Computed values

Q: What does HSE06+D3 give for hafnium trisulfide in P21/m?
A: The theoretical Eg is 1.9 eV.
When it is measured, the optical gap is 1.95 eV (ZrSe3 type, diffuse reflectance spectroscopy).

Task: estimate the PBEsol result for Lu3 Pd4 Sc1 in Im-3m.
Answer: magnetization M 0.0 μB per atom

Task: estimate the r2SCAN result for Cd1 S4 Zn3 in P-43m.
Answer: magnetization M 0.0 μB per atom

Task: estimate the r²SCAN+rVV10 result for C1 N1 S2 Sc1 in P21/m (remark: without LO-TO splitting).
Answer: top zone-centre optical mode 1990 cm-1

Q: What does r2SCAN give for TlInSe2 in P63/mmc?
A: The theoretical minimum direct energy gap is 0.97 eV.
In experiments on TlInSe2 (TlSe type, I4/mcm), the smallest direct gap is 1.36 eV (single crystal, forbidden direct transition fit, optical absorption).

Q: What does HSE06 give for Na1 Se2 Tl1 in R-3m?
A: The theoretical minimum direct energy gap is 0.91 eV.

Q: What does r2SCAN give for Cr3Si-type Ti3Pt?
A: The crystal density is 8.75 g/cm3, the E_compound − E_competing phases is -118 meV/atom and the N(EF) is 0.73 per eV per atom.

Q: What does G0W0 with spin-orbit coupling give for Ba2 H6 Mg1 in P-3m1?
A: The theoretical Eg is 4.9 eV.

Task: estimate the r2SCAN result for rhombohedral perovskite mercury titanate in R3c.
Answer: theoretical Kane energy at the minimum direct band gap 0.14 eV

Q: What does r²SCAN, from the Fermi surface give for In1 N1 Sc1 Zr1 in P63mc?
A: The ⟨ωp⟩ is 3.65 eV.

Task: estimate the r2SCAN result for rhombohedral barium bismuthate in R-3.
Answer: effective mass of electrons 0.26 m₀

Task: estimate the HSE06+D3 result for dihafnium sulfide in P63/mmc.
Answer: formation energy from the elements -1.1 eV/atom

Q: What does PBEsol give for Ni2SiP in Pmn21?
A: The formation energy from the elements is -0.5 eV/atom.

Task: estimate the r²SCAN+U result for Be1 F6 Ge1 in R-3.
Answer: theoretical Eg 7.1 eV

Task: estimate the r²SCAN+rVV10 result for Ca1 Rb1 Sb1 in P4/nmm.
Answer: theoretical Kane energy at the minimum direct band gap 0.72 eV and theoretical energy of the absorption threshold above the fundamental gap 0.12 eV

Q: What does PBEsol against the same mixture give for Na2 O3 Sn2 in I213 (compare: mixture)?
A: The formation energy with respect to competing phases (PBEsol) is 106 meV/atom.